Computed values

- Cu3SiO4 in I-42m: r²SCAN real part of the dielectric constant at a wavelength of 633 nm 2.5